DFT results

Formula; Symmetry; Method; Volume per atom [A^3/atom]
As3 Bi1 La4 Mg4 O2; No. 38; MACE-MPA-0 (machine-learned potential); 21.7
Ba2Pt3CuSn4; P-4m2; PET-OMat-S (machine-learned potential); 24.8